Computed values

PBEsol predicts that Cd3Zn3S2Se4 (P3m1) has an electron band mass of 0.09 mₑ.
v2-sregTM predicts that La3Y3PSb5 (P1) has a D(E) averaged from about 0.4 eV below to about 0.4 eV above E_F of 0.166 states/eV per atom.
PBEsol gives Cs4AuI2Cl (P-1) (on the lattice of Rb4AuI2Cl) (remark: doubtful) an electron band mass of 0.59 mₑ.
rev-vdW-DF2 predicts that rhombohedral sulphur (R-3) (at 1.5 GPa) has an electron band mass of 0.65 mₑ.
r2SCAN predicts that Sc4PtNi2Al (R-3m) (-1.5% equibiaxial strain in (0001), other strain components zero) has a D(E) averaged from about 0.2 eV below to about 0.2 eV above E_F of 0.607 states/eV per atom, a ΔE vs. the undeformed cell of 6.637 meV/atom and an average in-plane stress (σ_xx + σ_yy)/2 (tensile > 0) of -4.254 GPa.
r2SCAN+rVV10 gives CF4 (Cmc21) (at 3 GPa) an electron band mass of 0.65 mₑ.
WC gives ZnHF (Pmn21) a V/N of 9.9 Å^3/atom.
AM05 predicts that FeSn2 (Fddd) (spins ferromagnetic) has a total magnetic moment per atom of 0.51 μ_B/atom.
HSE06 gives BaMgAg2V2O8 (P-3) a V/N of 13.7 Å^3/atom.
PBEsol gives Co2Pd2Cu (I4mm) a D(E) averaged from about 0.2 eV below to about 0.2 eV above E_F of 0.820 states/eV per atom, a spin polarization P close to the Fermi level of -53.20 % and a largest local spin magnetic moment μ_spin of 1.824 Bohr magnetons.
r2SCAN predicts that Nb3Co2NiSi3 (P3m1) has a R at 589 nm of 49.70 %, a RI at 589 nm of 4.829, an absorption index k at 589 nm of 2.103, a RI at 193 nm of 1.526 and an absorption index k at 193 nm of 2.590.
PBEsol gives WCr2PtC (P4/mmm) (same cell size and shape as WCr2PtN) a total magnetic moment per atom of 0.00 μ_B/atom.
PBEsol predicts that a sheet of Ga4TeSeS2 (+1.5% uniaxial strain along a shortest lattice vector, other dimensions held) has an avg. NN distance r_NN of 2.412 Å, a separation of the outermost nuclei along the surface normal of 5.006 Å, a minimum distance from Te to its nearest neighbors of 2.619 Å and a longest Te–neighbour distance in the first coordination sphere of 2.632 Å.
SevenNet-0 (machine-learned potential) gives FeGaSi2 (Cmcm) a lowest q = 0 optical phonon frequency ν_opt (minus sign if imaginary) of 77.84 cm⁻¹.
PET-OMAD-S (machine-learned potential) predicts that Sn2Ge3Se2Te3 (C2/m) has a formation enthalpy of -0.21 eV per atom.
PBEsol predicts that In2Al3AsP4 (R3m) (-1.6% biaxial strain in the (0001) plane) has a calculated bandgap of 0.54 eV.